{"formula": "orthorhombic Rh5NbHf6", "sg": "No. 71", "xc": "r²SCAN", "width of the hyperbolic region [eV]": 0.00, "mean imaginary part of the interband dielectric function from 800 to 2500 nm": 45}
{"formula": "tetragonal SnIn2Ag", "sg": "No. 123", "xc": "r²SCAN", "width of the hyperbolic region [eV]": 0.00, "mean imaginary part of the interband dielectric function from 800 to 2500 nm": 69}
{"formula": "rhombohedral Al4GaZn2", "sg": "No. 166", "xc": "r²SCAN", "width of the hyperbolic region [eV]": 0.00, "mean imaginary part of the interband dielectric function from 800 to 2500 nm": 72}
{"formula": "orthorhombic Cu3Sb2", "sg": "No. 72", "xc": "r²SCAN", "width of the hyperbolic region [eV]": 0.00, "mean imaginary part of the interband dielectric function from 800 to 2500 nm": 35}